{"formula": "LaPtNi2Pd2", "sg": "Cmmm", "xc": "DFT-HSE06", "density of states within about 0.4 eV of the Fermi energy [states/eV per atom]": 0.570, "ΔE_mix vs. Cmmm LaPtPd4 and Cmmm LaPtNi4 [meV/atom]": 101.8}
{"formula": "RuCo3CuAl3", "sg": "P4mm, no. 99", "case": "Ga_Al defect (next to 8 Al, 4 Co, 1 Cu and 1 Ru), 1 out of 12", "xc": "DFT-HSE06", "density of states within about 0.4 eV of the Fermi energy [states/eV per atom]": 0.307, "spin polarization near EF [%]": -17.26, "net spin magnetization integrated over the cell [μ_B]": 18.33, "largest on-site spin moment [μ_B]": 2.170}